Simulation summary

stibnite antimony trisulfide | DFT (PBE) | computed minimum direct energy gap 1.36 eV [measured: smallest direct gap 1.72 eV (single crystal, direct, optical absorption)]